Calculated properties

## Al2O3 film on the Al0.25Ga0.75N(0001) substrate, N atom (bonded to 2 Al at 1.87 to 1.89 Å and 2 Ga at 1.95 to 1.99 Å; 3.3 Å from the defect's centre; 4.1 Å into the Al0.25Ga0.75N from the interface at the Ga face (0001) of Al0.25Ga0.75N) at an N vacancy (charge -1; 4.0 Å into the Al0.25Ga0.75N from the interface at the Ga face (0001) of Al0.25Ga0.75N) in a stack
HSE06 ΔSCF results
remark: atoms' shifts narrowly missed their lab check; one small model of the interface; the glass has partly ordered
N 1s binding energy shift referenced to the average in the interior of defect-free Al0.25Ga0.75N: -0.87 eV